{"formula": "rubidium hexafluorotitanate (Rb2TiF6)", "sg": "Fm-3m, cubic", "xc": "r²SCAN", "calculated min. direct gap [eV]": 5.615}